Crystal & Theory & Remark & Energy of the substitutional Cu above the most stable state of Cu there [eV] & Energy of the pair of substitutional Cu and a vacancy on Rh sites above the most stable state of Cu there [eV] & Energy of the Cu interstitial or interstitialcy above the most stable state of Cu there [eV] \\
\hline
diffusion of Cu along the Σ9 (221)[1-10] symmetric tilt grain boundary of fcc Rh & DFT (PBEsol) & the same calculation in r2SCAN missed its lab check & 0.00 & 1.41 & 1.03 \\